r2SCAN+rVV10 gives 1L SnS supported on HfN(100) (remark: the sheet didn't stay whole) a work of separation without relaxation of 2.07 J m⁻², an interlayer distance of 2.95 Å, a WF of the contact of 2.29 eV and a vacuum-level shift ΔE_vac upon sheet adsorption of 1.61 eV. r2SCAN+rVV10 predicts that the monoclinic Te2O5(001)/hexagonal MoS2(0001) interface has an interface separation energy of 0.226 J m⁻², a shortest interatomic distance across the interface of 2.99 Å and an interface dipole potential step ΔV of 0.0180 eV. r2SCAN+rVV10 predicts that R-3c Ti2O3(01-12) on Im-3m Ra(100) has an interface separation energy of 0.915 J m⁻², a shortest interatomic distance across the interface of 2.63 Å and a contact potential across the interface of 0.430 eV. r2SCAN+rVV10 gives Sb(0001) on NaF(110) (rock salt structure) (remark: this method failed a lab check: a work of adhesion's change between two substrates) a work of interfacial separation per unit area of 0.230 J m⁻², a min(W_sep, 2γ_metal) of 0.230 J m⁻² and a wetting angle θ of 104 deg. r2SCAN+rVV10 predicts that the tetragonal CaMoO4(001)/HfO2(010) [Pbca] interface has an interface separation energy of 2.02 J m⁻², a shortest interatomic distance across the interface of 2.16 Å and an interface dipole potential step ΔV of -0.720 eV. r2SCAN+rVV10 with HSE06 band edges gives the rhombohedral Al2O3(01-12)/tetragonal SrMoO4(101) heterointerface a VBO (Al2O3 − SrMoO4) of 0.903 eV and a CBO (Al2O3 − SrMoO4) of 3.92 eV. r2SCAN+rVV10 with HSE06 band edges gives Fm-3m KBr(100) on P42/mnm TiO2(100) a VBO (KBr − TiO2) of 1.38 eV and a CBO (KBr − TiO2) of 3.53 eV. r2SCAN+rVV10 gives the rhombohedral RbYS2(10-14)/orthorhombic FeSe2(010) interface an interface separation energy of 0.474 J m⁻², a shortest interatomic distance across the interface of 2.44 Å and an interface dipole potential step ΔV of -1.12 eV. r2SCAN+rVV10 gives the cubic Ir(100)/tetragonal BaZrN2(001) interface a shortest interatomic distance across the interface of 1.89 Å and an interface dipole potential step ΔV of 4.24 eV. r2SCAN+rVV10 with HSE06 band edges predicts that hexagonal TaB2(0001) on top of orthorhombic ZnSiN2(010) (remark: this method failed a lab check: a barrier's change between two metals on one substrate) has an n-type Schottky barrier of 1.68 eV and a p-type Schottky barrier of 3.20 eV. r2SCAN+rVV10 with HSE06 band edges gives the cubic Rb2O(100)/cubic Si(100) heterointerface, fit 4 a VBO (Rb2O − Si) of -0.197 eV and a CBO (Rb2O − Si) of 1.43 eV. r2SCAN+rVV10 with HSE06 band edges gives the hexagonal CaP(10-10)/tetragonal CuGaSe2(110) heterointerface a VBO (CaP − CuGaSe2) of 0.368 eV and a CBO (CaP − CuGaSe2) of 0.0308 eV. r2SCAN+rVV10 gives Zn(0001) on a rock salt-type ZrC(001) substrate a work of interfacial separation per unit area of 1.84 J m⁻², a min(W_sep, 2γ_metal) of 1.15 J m⁻², a wetting angle θ of 0 deg and an interfacial distance of 2.54 Å. r2SCAN+rVV10 predicts that the monoclinic MoO2(100)/orthorhombic ZrSi(001) interface, fit 2 has an interface separation energy of 2.56 J m⁻², a shortest interatomic distance across the interface of 2.04 Å and a contact potential across the interface of 0.693 eV. r2SCAN+rVV10 with HSE06 band edges gives P-3m1 SrMg2Bi2(0001) on Pnnm CaBr2(110) a VBO (SrMg2Bi2 − CaBr2) of 4.75 eV and a CBO (SrMg2Bi2 − CaBr2) of -0.574 eV. r2SCAN+rVV10 predicts that the cubic PbTe(100)/cubic CaS(100) interface has an interface separation energy of 0.401 J m⁻², a shortest interatomic distance across the interface of 3.03 Å and an interface dipole potential step ΔV of 0.495 eV.